First-principles data

## ZrCu2Ga2 in I4/mmm
DFT-r2SCAN results
volume-normalised absorption cross-section of a small spherical particle in water over 400–700 nm: 18 μm²/μm³
volume-normalised absorption cross-section of a small spherical particle in water over 700–1350 nm: 7.5 μm²/μm³

## Y2CBi in R-3m
DFT-r2SCAN results
volume-normalised absorption cross-section of a small spherical particle in water over 400–700 nm: 23 μm²/μm³
volume-normalised absorption cross-section of a small spherical particle in water over 700–1350 nm: 5.5 μm²/μm³